Calculated properties

## AlN(10-10), with one NH2 on each top Al and one H on each top N, after replacing 4.3 NH2 per nm² by Cl, removal of one surface atom as AlCl3(g), surface unit cell of 0.93 nm²
RPBE//r²SCAN+rVV10 results
remark: not checked against measurements; an upper bound
removal energy (at the easiest site found, with any ligands taken from the surface): 5.99 eV